| crystal | symmetry | system | functional | remark | result |
|---|---|---|---|---|---|
| ordered In0.6Ga0.4P0.8Sb0.2 | R3m, No. 160 | - | PET-OMAD-S (machine-learned potential) | - | formation energy per atom -0.18 eV atom⁻¹ |
| Ni9Fe2Sn | Immm, No. 71 | - | GGA-PBEsol | - | theoretical density 9.369 g/cm^3; average nearest-neighbour interatomic distance 2.426 angstrom; unit-cell parameter a 3.550 angstrom; unit-cell parameter b 7.097 angstrom; c-axis lattice parameter 10.68 angstrom; mean nearest-neighbour (NN) distance of tin for a coordination number of 12 2.580 angstrom |
| CoCuIn2 | Imm2, No. 44 | - | GGA-PBEsol | - | formation energy per atom 0.12 eV atom⁻¹ |
| spinel cadmium indate | - | (111) biaxial strain, ε_∥ = +2.4%, ε_⊥ = 0 | HSE06 hybrid DFT | without LO-TO splitting | highest phonon wavenumber at q = 0 (without LO–TO splitting) 571 cm-1 |
| Ti3ZnAl2 | Cmmm | - | r2SCAN meta-GGA | - | λ 0.390; electronic MFP λ_e (T = 300 K) 4.561 nm |
| HgZn2S3 | P6_3mc, No. 186 | - | r2SCAN meta-GGA | doubtful | κ_L along the c axis at 300 K 1.370 W m⁻¹ K⁻¹ |
| ordered Sn0.6Si0.3Ge0.1 | R3m, No. 160 | at p = 6 GPa | PBE0 | - | volume 26.5 Å^3/atom |
| SrCuH3 | Cmc2_1, No. 36 | at p = 5 GPa | HISS | - | calculated bandgap 2.60 eV |